Computed values

| compound | space group | theory | V/N [Å³/atom] |
|---|---|---|---|
| In2NbVO8 | Amm2 | HSE06 | 14 |